CuAl [C2/m, monoclinic], Mg atom occupying an Al lattice site (Mg(Al)), Al site, Wyckoff position 4i, nearest neighbor Cu at 2.50 Å, β = 125° | RPBE (remark: not checked against measurements) | formation energy relative to the most stable Mg site in the extreme Cu-rich limit, where a native defect has zero formation energy: 0.10 eV | formation energy relative to the most stable Mg site in the extreme Al-rich limit, where a native defect has zero formation energy: 0.10 eV | defect formation energy relative to the lowest-energy Mg site, with chemical potentials halfway between their extremes: 0.10 eV
titanium disilicide [Fddd, orthorhombic], Mg atom occupying a Ti lattice site (Mg(Ti)), a shortest, b intermediate, c longest | r2SCAN (remark: not checked against measurements) | formation energy relative to the most stable Mg site in the extreme Ti-rich limit, where a native defect has zero formation energy: 2.24 eV | formation energy relative to the most stable Mg site in the extreme Si-rich limit, where a native defect has zero formation energy: 0.00 eV | defect formation energy relative to the lowest-energy Mg site, with chemical potentials halfway between their extremes: 0.00 eV